Relaxed structures from a DFT study of these cases:
- an O dangling bond (backed by one Si) with added F near the interface of SiO2 on Si(001) (model 2)
- an O dangling bond (backed by one Si) near the interface of SiO2 on Si(001) (model 2)

They can include metastable forms and reference structures, such as a clean host or a free molecule. Learned potentials proposed many of the starting structures, and made any amorphous part.

A periodic cell (FH5O84Si167, charge -1, net moment 1 μB), relaxed in HSE06:
257
Lattice="12.1738 0 0 0 12.1738 0 0.0833 -0.0539 29.9199" pbc="T T T"
H 12.116 8.199 0.09
Si 9.073 6.963 0.223
Si 7.054 10.716 0.475
Si 4.049 5.194 0.595
O 7.828 7.881 0.728
Si 0.95 0.406 0.832
O 8.671 5.552 0.909
O 3.924 6.761 1.019
Si 11.156 7.769 1.117
Si 9.97 3.002 1.153
Si 12.12 4.091 1.201
O 2.059 11.428 1.18
Si 10.928 11.639 1.29
H 3.487 1.106 1.757
O 2.985 9.068 1.869
Si 7.298 8.845 1.955
Si 4.826 1.66 2.057
Si 6.252 12.108 2.231
Si 1.102 2.362 2.291
Si 8.711 4.627 2.267
Si 4.691 3.879 2.433
Si 3.551 7.611 2.367
Si 9.927 1.129 2.519
Si 12.024 6.056 2.469
Si 10.995 9.657 2.5
Si 2.533 10.532 2.459
Si 5.572 7.997 3.51
Si 6.714 4.323 3.567
Si 9.023 9.2 3.637
Si 4.377 11.464 3.623
Si 7.957 0.622 3.681
Si 2.901 3.051 3.71
Si 1.788 6.666 3.679
Si 10.257 5.476 3.847
Si 0.65 10.222 3.842
Si 11.65 1.819 3.89
Si 3.681 1.165 4.922
Si 6.12 6.152 4.93
Si 7.282 2.475 4.966
Si 4.926 9.69 5.036
Si 2.352 4.866 5.085
Si 9.626 7.364 5.063
Si 8.506 10.979 5.065
Si 0.06 12.111 5.141
Si 10.956 3.66 5.166
Si 1.224 8.416 5.16
Si 5.467 1.829 6.324
Si 4.272 5.488 6.321
Si 1.905 0.575 6.421
Si 9.088 3.028 6.414
Si 7.848 6.717 6.427
Si 11.5 7.888 6.434
Si 3.09 9.084 6.415
Si 6.695 10.348 6.416
Si 10.353 11.535 6.422
Si 0.587 4.281 6.51
Si 6.078 0.015 7.724
Si 4.865 3.651 7.704
Si 9.731 1.195 7.756
Si 1.234 2.399 7.772
Si 8.487 4.868 7.761
Si 12.121 6.096 7.833
Si 3.665 7.271 7.761
Si 7.271 8.535 7.79
Si 10.945 9.724 7.791
Si 2.471 10.92 7.771
Si 7.909 0.581 9.095
Si 11.572 1.781 9.115
Si 3.055 3.036 9.109
Si 6.672 4.243 9.115
Si 1.819 6.713 9.129
Si 5.453 7.916 9.14
Si 9.108 9.12 9.129
Si 0.623 10.329 9.118
Si 4.283 11.569 9.111
Si 10.297 5.46 9.159
Si 3.659 1.201 10.481
Si 7.279 2.384 10.452
Si 10.932 3.598 10.46
Si 2.433 4.87 10.452
Si 6.089 6.093 10.47
Si 9.712 7.315 10.493
Si 1.218 8.534 10.51
Si 4.862 9.76 10.487
Si 8.52 10.949 10.481
Si 12.187 12.134 10.502
Si 9.106 2.955 11.801
Si 0.591 4.247 11.777
Si 4.265 5.48 11.809
Si 7.896 6.727 11.849
Si 11.536 7.936 11.848
Si 6.691 10.369 11.831
Si 1.853 0.562 11.862
Si 5.478 1.785 11.853
Si 3.039 9.187 11.861
Si 10.357 11.502 11.859
Si 1.241 2.437 13.12
Si 8.491 4.817 13.078
Si 12.116 6.066 13.116
Si 3.683 7.335 13.129
Si 9.703 1.131 13.195
Si 4.901 3.653 13.157
Si 7.341 8.602 13.208
Si 10.973 9.72 13.311
Si 2.424 10.943 13.338
Si 6.029 12.123 13.253
Si 11.593 1.786 14.425
Si 10.265 5.416 14.443
Si 1.794 6.739 14.358
Si 3.077 3.033 14.47
Si 6.737 4.256 14.513
Si 5.509 7.961 14.499
Si 7.868 0.511 14.584
Si 9.127 9.164 14.688
Si 4.262 11.493 14.736
Si 0.594 10.342 14.752
Si 10.968 3.589 15.749
Si 2.544 4.979 15.655
Si 7.399 2.433 15.839
Si 6.352 6.199 15.786
Si 9.396 7.106 15.841
Si 3.662 1.282 15.931
Si 12.147 0.144 15.994
Si 1.15 8.341 15.956
Si 4.851 9.563 16.11
Si 8.485 10.982 16.143
O 7.865 6.648 16.404
Si 0.614 4.474 16.905
Si 4.223 6.03 16.989
Si 11.476 7.272 17.103
Si 10.103 0.274 17.225
Si 5.555 1.983 17.172
Si 9.355 2.599 17.165
Si 1.793 0.916 17.313
Si 3.199 8.205 17.274
O 12.115 5.836 17.547
Si 6.743 9.963 17.53
O 5.312 3.341 18.031
O 5.981 0.846 18.238
H 2.164 11.968 18.21
Si 1.465 3.005 18.471
O 11.32 8.032 18.518
O 9.151 3.374 18.62
Si 4.271 4.406 18.661
O 2.967 8.461 18.883
O 2.894 3.611 18.988
Si 6.013 11.609 19.008
O 9.962 10.158 19.12
O 8.828 7.877 19.429
Si 7.274 8.409 19.35
Si 10.508 11.656 19.381
O 6.253 7.138 19.493
Si 10.254 8.64 19.54
O 4.536 11.345 19.618
O 0.483 2.934 19.751
O 12.074 11.713 19.838
O 4.881 4.939 20.055
Si 8.929 3.21 20.222
O 7.066 11.709 20.236
O 7.922 1.977 20.464
Si 2.924 8.29 20.497
O 9.647 0.043 20.631
Si 5.388 6.354 20.64
H 7.045 9.232 20.558
O 2.343 0.014 20.784
O 10.339 2.873 20.924
Si 8.128 0.47 21.004
O 8.28 4.496 20.963
O 4.073 7.245 20.986
O 1.435 7.877 20.965
O 10.986 8.669 20.964
Si 3.655 11.242 20.966
Si 11.924 2.768 21.172
O 3.224 9.711 21.176
Si 0.768 12.116 21.161
O 0.207 1.333 21.747
Si 12.187 7.913 21.746
O 11.673 6.392 21.843
O 6.333 5.972 21.903
O 0.155 3.883 22.239
O 4.549 11.655 22.23
Si 7.365 4.769 22.293
O 0.645 10.991 22.279
H 7.944 0.357 22.45
O 6.62 3.387 22.697
Si 12.009 5.282 22.959
O 0.098 8.667 23.182
O 8.257 5.193 23.579
Si 12.23 10.244 23.568
O 4.987 1.551 23.658
O 1.129 5.807 23.73
Si 4.612 -0.005 23.758
O 10.736 10.818 23.809
Si 6.093 2.642 24.044
O 10.806 5.219 24.007
O 3.169 11.927 24.431
O 5.744 11.398 24.602
Si 9.415 4.791 24.651
O 8.237 10.611 24.715
O 7.292 1.868 24.821
O 6.327 8.861 24.829
O 9.495 3.193 24.88
O 5.665 6.331 24.89
O 0.988 10.524 24.857
O 5.426 3.765 24.956
O 3.241 5.351 24.972
Si 9.728 11.119 25.039
Si 1.652 5.397 25.199
O 9.597 0.548 25.288
Si 6.754 10.35 25.274
Si 4.732 5.115 25.442
Si 8.754 1.915 25.519
Si 2.399 11.007 25.504
O 1.035 3.969 25.594
Si 6.066 7.6 25.794
O 3.312 9.721 25.863
O 9.219 5.555 26.065
O 1.245 6.616 26.202
O 10.31 10.204 26.232
O 7.403 7.334 26.666
O 0.46 1.582 26.834
O 2.987 2.552 26.834
Si 1.495 2.918 26.806
O 4.856 7.899 26.817
O 6.721 10.413 26.911
O 2.157 11.741 26.907
O 4.791 5.215 27.049
O 8.584 2.162 27.106
Si 3.738 8.966 27.233
Si 8.3 6.136 27.264
O 12.049 8.55 27.489
Si 1.085 7.437 27.579
Si 11.162 9.919 27.568
Si 0.928 0.287 27.67
O 5.757 2.922 27.707
O 7.339 4.956 27.797
O 12.014 11.258 27.85
O 2.45 8.266 27.898
O 5.492 0.193 27.978
Si 5.814 4.497 28.035
O 0.917 3.765 28.103
O 4.468 9.97 28.292
Si 5.863 10.799 28.252
O 9.16 6.7 28.524
O 9.245 0.161 28.581
Si 5.761 1.627 28.611
Si 8.687 1.674 28.628
O 0.877 6.334 28.759
O 10.046 9.804 28.764
O 1.276 0.733 29.198
O 7.214 1.611 29.338
Si 1.209 4.799 29.257
O 9.591 2.668 29.511
O 5.403 4.906 29.538
Si 9.419 11.073 29.612
F 4.619 1.847 29.694
O 2.761 4.737 29.779

A periodic cell (FH5O84Si167, charge -2), relaxed in HSE06:
257
Lattice="12.1738 0 0 0 12.1738 0 0.0833 -0.0539 29.9199" pbc="T T T"
H 12.155 8.06 0.038
Si 9.08 6.94 0.217
Si 7.07 10.732 0.532
Si 4.102 5.223 0.642
O 7.855 7.872 0.744
Si 0.951 0.4 0.867
O 8.687 5.537 0.923
O 3.939 6.776 1.091
Si 11.177 7.721 1.084
Si 4.908 1.698 1.204
Si 9.895 2.935 1.193
Si 12.055 3.95 1.244
O 2.032 11.382 1.163
Si 10.927 11.665 1.334
H 3.534 1.175 1.492
O 2.983 9.065 1.922
Si 7.325 8.844 1.959
Si 6.179 0.038 2.198
Si 1.13 2.299 2.342
Si 4.715 3.711 2.342
Si 8.687 4.602 2.27
Si 12.051 5.996 2.423
Si 3.558 7.617 2.422
Si 11.015 9.629 2.462
Si 2.526 10.54 2.466
Si 9.885 1.103 2.586
Si 6.681 4.278 3.532
Si 5.592 8.001 3.53
Si 9.051 9.171 3.629
Si 4.38 11.484 3.598
Si 7.9 0.604 3.69
Si 2.962 2.989 3.686
Si 1.786 6.631 3.683
Si 10.276 5.439 3.822
Si 0.642 10.203 3.837
Si 11.635 1.806 3.912
Si 6.113 6.118 4.91
Si 3.68 1.141 4.965
Si 7.294 2.474 4.981
Si 9.651 7.333 5.046
Si 4.931 9.709 5.024
Si 2.389 4.816 5.055
Si 8.495 10.954 5.05
Si 0.047 12.087 5.14
Si 10.965 3.651 5.18
Si 1.223 8.394 5.156
Si 5.481 1.818 6.345
Si 4.28 5.471 6.317
Si 1.901 0.546 6.414
Si 9.097 3.02 6.425
Si 7.858 6.685 6.4
Si 11.506 7.87 6.434
Si 3.098 9.071 6.399
Si 6.699 10.33 6.418
Si 10.338 11.518 6.417
Si 0.617 4.264 6.495
Si 6.097 0 7.732
Si 4.875 3.645 7.713
Si 9.736 1.18 7.757
Si 1.25 2.382 7.765
Si 8.494 4.859 7.764
Si 12.141 6.078 7.825
Si 3.674 7.259 7.751
Si 7.277 8.505 7.773
Si 10.942 9.708 7.786
Si 2.48 10.9 7.768
Si 7.92 0.57 9.105
Si 11.583 1.765 9.109
Si 3.064 3.024 9.112
Si 6.681 4.237 9.122
Si 1.83 6.706 9.125
Si 5.461 7.901 9.134
Si 9.107 9.102 9.121
Si 0.623 10.319 9.113
Si 4.292 11.557 9.109
Si 10.312 5.449 9.152
Si 3.666 1.188 10.482
Si 7.287 2.376 10.455
Si 10.942 3.586 10.453
Si 2.44 4.862 10.451
Si 6.095 6.086 10.474
Si 9.721 7.304 10.488
Si 1.225 8.526 10.506
Si 4.872 9.748 10.483
Si 8.526 10.932 10.481
Si 12.193 12.122 10.501
Si 9.116 2.948 11.8
Si 0.597 4.24 11.773
Si 4.269 5.473 11.811
Si 7.905 6.721 11.848
Si 11.541 7.931 11.845
Si 6.696 10.36 11.833
Si 1.857 0.553 11.862
Si 5.485 1.776 11.854
Si 3.045 9.181 11.857
Si 10.361 11.491 11.859
Si 1.244 2.431 13.117
Si 8.498 4.811 13.076
Si 12.12 6.059 13.111
Si 3.686 7.332 13.129
Si 9.706 1.122 13.194
Si 4.906 3.644 13.155
Si 7.348 8.597 13.212
Si 10.977 9.713 13.313
Si 2.429 10.935 13.34
Si 6.034 12.116 13.256
Si 11.594 1.783 14.425
Si 10.27 5.416 14.442
Si 1.794 6.737 14.355
Si 3.081 3.026 14.466
Si 6.741 4.252 14.511
Si 5.512 7.959 14.501
Si 7.872 0.51 14.588
Si 9.132 9.165 14.694
Si 4.266 11.488 14.739
Si 0.595 10.339 14.755
Si 2.552 4.976 15.644
Si 10.967 3.587 15.748
Si 7.402 2.434 15.842
Si 6.355 6.195 15.784
Si 9.399 7.103 15.843
Si 3.664 1.279 15.931
Si 12.147 0.144 15.996
Si 1.145 8.336 15.957
Si 4.854 9.559 16.116
Si 8.49 10.986 16.151
O 7.869 6.641 16.401
Si 0.623 4.467 16.889
Si 4.225 6.025 16.985
Si 11.475 7.262 17.113
Si 10.103 0.292 17.232
Si 5.555 1.987 17.173
Si 9.352 2.612 17.177
Si 1.796 0.913 17.315
Si 3.194 8.195 17.271
O 12.125 5.826 17.534
Si 6.746 9.964 17.535
O 5.311 3.344 18.032
O 5.977 0.848 18.237
H 2.164 11.962 18.208
Si 1.468 3.006 18.463
O 11.31 7.986 18.544
O 9.141 3.385 18.629
Si 4.272 4.41 18.666
O 2.936 8.428 18.874
O 2.894 3.612 18.985
Si 6.005 11.61 19.006
O 10.016 10.172 19.057
Si 7.264 8.423 19.372
Si 10.521 11.673 19.385
O 6.252 7.147 19.501
O 8.826 7.922 19.463
Si 10.265 8.665 19.544
O 4.521 11.332 19.592
O 0.465 2.953 19.725
O 12.08 11.761 19.854
O 4.878 4.951 20.054
Si 8.916 3.219 20.239
O 7.053 11.711 20.235
O 7.929 1.967 20.46
Si 2.896 8.276 20.494
O 9.633 0.012 20.634
H 7.01 9.251 20.569
Si 5.386 6.363 20.655
O 2.357 0.041 20.785
O 10.337 2.879 20.923
Si 8.12 0.463 21.012
O 8.259 4.494 20.979
O 4.065 7.255 20.98
O 1.414 7.85 20.97
O 11.006 8.756 20.958
Si 3.649 11.235 20.952
O 3.167 9.716 21.136
Si 0.783 -0.014 21.177
Si 11.925 2.809 21.161
O 0.238 1.39 21.751
O 11.567 6.457 21.834
Si 12.168 7.951 21.758
O 6.333 5.988 21.908
O 0.16 3.959 22.188
O 4.577 11.588 22.2
Si 7.351 4.779 22.327
O 0.653 11.049 22.303
H 7.936 0.35 22.456
O 6.613 3.399 22.722
Si 11.973 5.342 22.929
O 0.11 8.718 23.181
O 5.062 1.48 23.594
O 8.277 5.217 23.577
O 1.107 5.936 23.625
Si 0.068 10.291 23.593
Si 4.674 12.11 23.73
O 10.743 10.849 23.822
O 10.813 5.208 24.008
Si 6.063 2.648 24.069
O 3.205 11.955 24.387
O 5.761 11.275 24.563
Si 9.415 4.794 24.665
O 8.243 10.52 24.69
O 7.268 1.889 24.848
O 6.321 8.718 24.833
O 9.484 3.193 24.875
O 1.018 10.581 24.869
O 5.335 3.711 24.96
Si 9.691 11.131 25.031
O 3.179 5.761 25.088
O 5.569 6.105 25.067
Si 1.592 5.817 25.159
O 9.533 0.556 25.265
Si 6.759 10.21 25.263
Si 8.718 1.937 25.55
Si 2.436 11.084 25.502
Si 4.412 4.853 25.688
O 0.906 4.481 25.798
Si 5.998 7.434 25.806
O 3.361 9.834 25.906
O 1.133 7.161 25.958
O 9.236 5.557 26.076
O 3.272 3.54 26.209
O 10.311 10.29 26.252
O 7.37 7.288 26.691
Si 1.802 3.519 26.814
O 4.856 7.932 26.843
O 2.206 11.934 26.845
O 6.755 10.344 26.893
O 1.021 2.051 26.992
O 8.604 2.205 27.126
O 4.796 5.247 27.243
Si 8.297 6.123 27.276
Si 3.82 9.056 27.259
Si 1.136 7.701 27.48
O 12.171 8.875 27.574
Si 11.236 10.209 27.562
O 11.998 11.655 27.639
Si 1.073 0.563 27.668
O 7.4 4.929 27.862
O 2.505 8.43 27.935
O 5.738 2.959 27.95
O 5.762 0.21 28.058
Si 5.867 4.522 28.17
O 4.547 10.04 28.327
Si 5.975 10.818 28.258
O 1.045 6.374 28.425
O 9.181 6.713 28.523
O 9.196 0.215 28.604
F 3.85 1.603 28.58
Si 8.596 1.729 28.667
Si 1.541 4.825 28.748
O 10.188 9.998 28.799
Si 5.504 1.629 28.863
O 1.275 0.802 29.257
O 7.204 1.706 29.435
O 9.623 2.659 29.53
O 0.313 4.169 29.596
O 5.528 5.029 29.679
Si 9.416 11.174 29.653
O 2.822 4.804 29.777
